DFT results

oxygen vacancy (V_O) close to the interface between amorphous SiO2 and amorphous InGaZnO4 (model 2) (distance to interface 1 = 4.2 Å, in a-InGaZnO4, Ga coordination number 3) was studied in r2SCAN meta-GGA (remark: one site in one model; shallow levels aren't counted; includes a wider rearrangement of the stack; a lower structure may be missing), where its stable charge across the gap of amorphous InGaZnO4 equals 2 e.